DFT results

[TASK] NaInSiO4 (I-4, #82): average electron effective mass = 0.59 m₀
[vdW-DF3-opt2] Ba2Sr2AsBiO (Imm2, #44): average electron effective mass = 0.21 m₀
[TASK] Na2LiInBr2Cl4 (P1, #1): average electron effective mass = 1.99 m₀
[GGA-PBEsol] Pb2SnZnS4 (Pm): average electron effective mass = 0.49 m₀
[r²SCAN+D3(BJ)] AlPSiS (P3m1): average electron effective mass = 0.52 m₀
[HSE03+SOC] Pb4CdS3Se2 (R3m, #160): average electron effective mass = 0.29 m₀
[HISS] MgZnSn2O6 (R3): average electron effective mass = 0.31 m₀
[r²SCAN+D3(BJ)] GaScGe2O7 (C2, #5): average electron effective mass = 0.39 m₀